Computed values

* orthorhombic K2CuSb (Cmcm): DFT (r2SCAN) cell volume per atom 32.5 A^3/atom